SevenNet-l3i5 (machine-learned potential) gives trigonal GaScCu2O4 (P-3m1) an atomic volume of 12 Å³ per atom.